Simulation summary

Formula & Space group & Case & Functional & Calculated band gap [eV] \\
\hline
AlAuTi & P-6m2 & (11-20) slab, 6.5 Å film & rev-vdW-DF2 & 0.00 \\